Task: estimate the r2SCAN+rVV10 result for the band of the antisymmetric Si-C stretch of CH3 bonded to Si (mixed with the rock of CH3 bonded to Si; one mode per cell) at the reacting site after the step O-H* + SiMe3(NMe2) → O-SiMe3* + HNMe2 on SiO₂(101) (α-cristobalite, 4.9 single silanols/nm²) (1.6 nm² cell) (remark: such values missed their lab check in r2SCAN+rVV10; the product may have lower forms; less sure, as it couples to atoms that were held).
Answer: band position (harmonic approximation) 694 cm⁻¹

Q: What does rev-vdW-DF2 give for the transition state for diffusion of H into the Cu(100) surface (the most weakly bound atom of an adsorbed layer of 15.4 H atoms/nm² (9 per cell), with the others left on the surface, between its most stable site up to 2.15 Å deep and that 2.15 to 4.3 Å deep) (remark: the saddle leads to a state with another adatom moved)?
A: The largest H-induced displacement of a host atom (all H atoms in the cell combined) is 0.26 angstrom and the energy cost of the host-lattice distortion caused by all H atoms in the cell together is 0.63 eV.